Task: estimate the ωB97M-V//ωB97X-D3(BJ) result for gaseous Al(OMe)2 (name: dimethoxoaluminium).
Answer: Al 3s share of the extra electron's orbital in the relaxed anion 51 %, Al 3p share of the extra electron's orbital in the relaxed anion 27 %, O 2p share of the extra electron's orbital in the relaxed anion 10 %, share of the extra electron's orbital in the relaxed anion that lies outside the free atoms' occupied shells 6 % and root-mean-square radius of the extra electron's orbital in the relaxed anion 1.9 Å

Q: What does ωB97M-V//ωB97X-D3(BJ) give for gaseous Al(OEt)2 (name: diethoxoaluminium)?
A: The Al 3s share of the extra electron's orbital in the relaxed anion is 50 %, the Al 3p share of the extra electron's orbital in the relaxed anion is 28 %, the O 2p share of the extra electron's orbital in the relaxed anion is 10 %, the share of the extra electron's orbital in the relaxed anion that lies outside the free atoms' occupied shells is 5 % and the root-mean-square radius of the extra electron's orbital in the relaxed anion is 1.9 Å.

Q: What does ωB97M-V//ωB97X-D3(BJ) give for gaseous AlBr3(PMe3) (name: tribromo(trimethylphosphine)aluminium)?
A: The Al 3s share of the extra electron's orbital in the relaxed anion is 39 %, the Br 4p share of the extra electron's orbital in the relaxed anion is 31 %, the Al 3p share of the extra electron's orbital in the relaxed anion is 22 %, the share of the extra electron's orbital in the relaxed anion that lies outside the free atoms' occupied shells is 5 % and the root-mean-square radius of the extra electron's orbital in the relaxed anion is 2.4 Å.

Task: estimate the ωB97M-V//ωB97X-D3(BJ) result for gaseous Al(SH)2 (name: bis(sulfanyl)aluminium).
Answer: Al 3s share of the extra electron's orbital in the relaxed anion 45 %, S 3p share of the extra electron's orbital in the relaxed anion 25 %, Al 3p share of the extra electron's orbital in the relaxed anion 24 %, share of the extra electron's orbital in the relaxed anion that lies outside the free atoms' occupied shells 6 % and root-mean-square radius of the extra electron's orbital in the relaxed anion 2.2 Å

Q: What does ωB97M-V//ωB97X-D3(BJ) give for gaseous Al(allyl)2 (name: bis(allyl)aluminium)?
A: The Al 3s share of the extra electron's orbital in the relaxed anion is 36 %, the Al 3p share of the extra electron's orbital in the relaxed anion is 32 %, the C 2p share of the extra electron's orbital in the relaxed anion is 23 %, the share of the extra electron's orbital in the relaxed anion that lies outside the free atoms' occupied shells is 4 % and the root-mean-square radius of the extra electron's orbital in the relaxed anion is 2.2 Å.

Task: estimate the ωB97M-V//ωB97X-D3(BJ) result for gaseous AlCl(OtBu) (name: (tert-butoxo)chloroaluminium).
Answer: Al 3s share of the extra electron's orbital in the relaxed anion 54 %, Al 3p share of the extra electron's orbital in the relaxed anion 23 %, Cl 3p share of the extra electron's orbital in the relaxed anion 12 %, share of the extra electron's orbital in the relaxed anion that lies outside the free atoms' occupied shells 4 % and root-mean-square radius of the extra electron's orbital in the relaxed anion 2.0 Å

Task: estimate the ωB97M-V//ωB97X-D3(BJ) result for gaseous AlCl2(OPh) (name: dichloro(phenoxo)aluminium).
Answer: Al 3s share of the extra electron's orbital in the relaxed anion 36 %, Al 3p share of the extra electron's orbital in the relaxed anion 35 %, Cl 3p share of the extra electron's orbital in the relaxed anion 17 %, share of the extra electron's orbital in the relaxed anion that lies outside the free atoms' occupied shells 7 % and root-mean-square radius of the extra electron's orbital in the relaxed anion 1.9 Å

Q: What does ωB97M-V//ωB97X-D3(BJ) give for gaseous AlCl(SMe) (name: chloro(methanethiolato)aluminium)?
A: The Al 3s share of the extra electron's orbital in the relaxed anion is 45 %, the Al 3p share of the extra electron's orbital in the relaxed anion is 22 %, the S 3p share of the extra electron's orbital in the relaxed anion is 18 %, the Cl 3p share of the extra electron's orbital in the relaxed anion is 8 %, the share of the extra electron's orbital in the relaxed anion that lies outside the free atoms' occupied shells is 6 % and the root-mean-square radius of the extra electron's orbital in the relaxed anion is 2.1 Å.